Simulation summary

clean surface of InGaZnO4 in the amorphous phase, surface Ga atom (bonded to 3 O, and to C of the adsorbate; 0.8 Å below the adsorbate-free surface's top heavy atom) beside the adsorbed product of the step AlMe2* → AlMe* + Me* (earlier: AlMe3 monomer dissociates at its bond to Me), coverage = 0.86/nm2 / r²SCAN+rVV10 (remark: one small patch, and a learned potential made the glass; the product may have lower forms) / distance from Ga to its nearest bonded O neighbour 1.88 Å / longest Ga–O bond length 1.94 Å / length of the Ga-C bond to the adsorbed species 1.93 Å